* the 180° domain wall on (11-20) in wurtzite Al0.625Sc0.375N, the armchair inversion boundary, one random arrangement of 240 sites: LDA on r2SCAN+rVV10 geometries (remark: not checked against measurements) wall energy 190 mJ/m², mean barrier for the wall to move one step, held flat 138 mJ/m²
* amorphous hydrogenated silicon carbonitride (a-SiCN:H) containing 39 at.% hydrogen (Si36N22C28H54 model), reaction Si-CH3 + HCl → Si-Cl + CH4 of one molecule with one Si-CH3 bond, at a representative 1.87 Å Si–C bond, with the attacked Si coordinated by 4 C, and the leaving C by 3 H and 1 Si at 111°, 111° and 112° to that bond: rev-vdW-DF2 on r2SCAN+rVV10 geometries (remark: not checked against measurements; the glass is a bond-switching model) energy of the molecule beside the bond before it reacts (relative to the free gas and the empty glass) -0.60 eV
* P at the Σ3 (112)[1-10] symmetric tilt grain boundary in fcc Rh, interstitial, 1.41 solute atoms per nm²: r2SCAN + Landauer transport (remark: this method missed its lab check on pure metals' clean boundaries; may not be converged) specific resistance added to the clean boundary's -0.009 fΩ m², specific resistance 0.359 fΩ m², mean electron reflection probability 45.3 %, Landauer conductance per area 1.264 ×10¹⁵ S/m²
* RuAl (110) surface, bare before adsorption, with 4.0 × 10¹⁴ Br atoms/cm² adsorbed, removal of one surface atom as AlBr3(g), surface unit cell of 1.00 nm²: rev-vdW-DF2//r2SCAN+rVV10 (remark: not checked against measurements; an upper bound; r2SCAN+rVV10's magnetism here may be an artefact) removal energy (at the easiest site found, with any ligands taken from the surface) 5.42 eV
* gaseous SiCl(OtBu), name: (tert-butoxo)chlorosilicon: ωB97M-V//ωB97X-D3(BJ) (remark: not checked against measurements) adiabatic ionization energy 8.76 eV
* amorphous In-Zn mixed oxide with a molar In-to-Zn ratio of 1:3, O atom (bonded to 1 In and 4 Zn; 2.82 Å from the defect) at an O vacancy holding one H (charge -1; as H on metal; the missing O was bonded to 2 In and 2 Zn; nearest metals Zn at 1.8 Å, In at 2.0 Å, In at 2.3 Å, Zn at 2.4 Å and Zn at 3.3 Å): LAK on r2SCAN geometries (remark: such values missed their lab check; a learned potential made the glass; it may ionize in a larger cell; metals trap two of the electrons, and in HSE06 such forms are almost never as stable as charge +1) quadrupole coupling C_Q of ¹⁷O 1.67 MHz
* gas-phase reaction GeH3(NHtBu) → GeH2 + tBuNH2: r2SCAN-D4//PBE0-D3(BJ) (remark: not checked against measurements) activation enthalpy at 298 K (one step) 205.5 kJ/mol
* the aqueous cleavage of the Zr-O bond of Zr(OH)3-OZr(OH)3 (a cluster model of ZrO2) by H2SO4, 3 further explicit waters, etchant at 1 mol/L, its parts already together, a path on which the metal first binds the new group: LC-ωPBE-D3(BJ)/SMD//B3LYP-D4 (remark: this method missed its lab check; in ωB97M-V/SMD it lies below a neighboring minimum, so is no barrier from that side; includes the metal's uptake of water; the metal may hold too few waters; forms with a further bridge, which can be much lower, were left out) Gibbs energy of the second transition state relative to the separated reactants (H transfer, 25 °C) -127.9 kJ/mol